{"compound": "AuTcSc₂", "space_group": "P4/mmm, no. 123", "method": "r2SCAN", "mean atomic volume [A^3/atom]": 18}
{"compound": "BaHSCl", "space_group": "C2/m", "method": "vdW-DF-cx", "heat of formation [eV/atom]": -1.6}
{"compound": "Zr5Ir3H", "space_group": "P63/mcm", "method": "a learned potential, quasi-harmonic to first order, on a structure that the potential relaxed and DFT didn't", "direction-averaged linear CTE at 300 K (MLIP) [ppm/°C]": 9.1, "linear thermal expansivity α averaged over 300–1000 K with a machine-learned force field [ppm/°C]": 9.8, "Grüneisen parameter γ at 300 K (MLIP)": 2.16, "thermal pressure coefficient at 300 K from a machine-learning potential [MPa/K]": 4.77, "linear thermal expansion coefficient along the a axis at 300 K from a machine-learning potential [ppm/°C]": 7.1, "linear thermal expansion coefficient along the b axis at 300 K from a machine-learned potential [ppm/°C]": 7.1}
{"compound": "Ca₃AsN", "space_group": "Pnma, no. 62", "method": "Boltzmann equation in r2SCAN", "relative coherence contribution to the lattice thermal conductivity at 300 K (BTE, r2SCAN) [%]": 17, "orientationally averaged κ_lat at 300 K from r2SCAN [W/mK]": 2.36, "ratio of largest to smallest principal lattice thermal conductivity at 300 K from the phonon Boltzmann equation at the r²SCAN level": 1.08, "smallest principal value of the lattice thermal conductivity tensor at 300 K from the Boltzmann transport equation with r²SCAN [W/mK]": 2.27, "average phonon broadening relative to mode frequency at 300 K from the BTE with the r2SCAN functional [%]": 2.8}
{"compound": "ThTe2BrCl", "space_group": "P-1", "method": "HSE06", "calculated energy gap [eV]": 0.8}
{"compound": "RbAsF₆", "space_group": "R3̄, no. 148", "system": "gap: G0W0", "method": "the Bethe-Salpeter equation (on r2SCAN's bands)", "lowest singlet exciton binding energy from the Bethe–Salpeter equation [eV]": 3.546, "energy of the first bright exciton relative to the lowest singlet exciton [meV]": 1082, "energy of the first non-dark singlet exciton relative to the lowest singlet [meV]": 817, "total oscillator strength per unit volume of the lowest-energy bright exciton [per nm³]": 2.00, "polarization-maximized oscillator strength of the lowest bright excitonic transition [per nm³]": 3.0, "exciton singlet–triplet splitting [meV]": 426.6}
{"compound": "Sc2B2O5F2", "space_group": "Cmmm", "method": "HSE06", "calculated energy gap [eV]": 6.6}
{"compound": "NiRb₂F₆", "space_group": "Fm3̄m, no. 225", "method": "r2SCAN", "calculated minimum direct band gap [eV]": 2.60}
{"compound": "CaPb2O3", "space_group": "I4/mmm", "method": "r2SCAN, of the electrons alone, at long wavelengths", "refractive index (RI)": 2.675, "Δn": 0.377}
{"compound": "KRbSiO₃", "space_group": "P2₁, no. 4", "method": "PBEsol", "mean atomic volume [A^3/atom]": 17}
{"compound": "SnZnP₂", "space_group": "Pmc2₁, no. 26", "method": "a calculation of effective masses (r2SCAN on HSE06's structure, without spin-orbit coupling)", "avg. mh* [m0]": 0.62, "electron DOS mass [m0]": 0.22, "m*e along the lightest axis [m0]": 0.15, "maximum directional electron effective mass [m0]": 0.24, "vertical energy gap from the conduction band edge to the next band up [eV]": 0.12, "valence-band DOS effective mass [m0]": 0.80}
{"compound": "Tl2S", "space_group": "P31m", "method": "r2SCAN", "ion-clamped dielectric constant": 12.03}